First-principles data

Crystal & System & Functional & Remark & Result \\
\hline
S substituting for Mo at the coincidence interface of tetragonal MoSi2(110) with Si-terminated 3C-SiC(111) & one solute atom per 0.71 nm², with SiC strained -2% and -2.3% to fit a 4:9 surface-cell match at 0.1° rotation & RPBE & the same calculation in r2SCAN missed its lab check; an idealized interface, with no sites tried inside the SiC; includes a transfer of charge that parted faces wouldn't have & change in Griffith work of interfacial separation per solute atom (Rice-Wang, negative if embrittling), solute on the SiC fracture surface -2.90 eV \\
Σ5 (110)/(7-10)[001] asymmetric tilt grain boundary in bcc W & - & r2SCAN meta-GGA & not checked against measurements & work of decohesion to relaxed, pristine free surfaces 4.93 J/m2; bulk cleavage energy on the grain boundary planes 7.84 J/m2 \\
a-Si3N4 with 4.3 NH2/nm² and 4.3 NH/nm² & Mo(CO)6 adsorbed on a full inhibitor layer of butyltrihydroxysilane (bound by Si(nBu)(OH)3 + NH2* → SiC4H11O3* + NH3; 3.4 per nm²), 1.16 nm² of surface per supercell & transition-state theory on optB88-vdW//r²SCAN+rVV10 & not checked against measurements; one patch of a glass that a learned potential made; the slab has a lower form; with estimated vibrations & Arrhenius activation energy of molecular desorption at 250 °C 0.58 eV; 150 °C rate constant for desorption as the intact molecule, as log10(k/s⁻¹) 9.5; 250 °C rate constant for desorption as the intact molecule, as log10(k/s⁻¹) 10.8; 350 °C rate constant for desorption as the intact molecule, as log10(k/s⁻¹) 11.7 \\
reaction Mo(N(CH3)2)* → Mo* + N(CH3)2* on Mo/N-terminated β-Mo2N(001) & - & harmonic transition-state theory on optB88-vdW//rev-vdW-DF2 & the same calculation in rev-vdW-DF2 missed its lab check on barriers & log10 k_fwd (s⁻¹) at 200 °C 4.6; log10 k_fwd (s⁻¹) at 300 °C 6.0; log10 k_fwd (s⁻¹) at 400 °C 7.1; log10 of the backward rate constant in site⁻¹ s⁻¹ at 300 °C and unit coverages 10.3 \\